The point defect Zr_Al in InAlP₂ (space group P4̄m2) was studied in HSE06, where its shortest Zr–P separation, defect charge +1 equals 2.53 Å, its zirconium displacement from the lattice site in the +1 charge state equals 0.01 Å, its shortest Zr–P separation, defect charge 0 equals 2.54 Å, its zirconium displacement from the lattice site in the 0 charge state equals 0.01 Å, its shortest Zr–P separation, defect charge -1 equals 2.55 Å and its zirconium displacement from the lattice site in the -1 charge state equals 0.02 Å.